Simulation summary

Sm₂Zr₂O₇ (Fd3̄m, #227) / DFT (r2SCAN) / E_form -3.78 eV per atom [observed: formation enthalpy = -4130 kJ/mol (298 K)]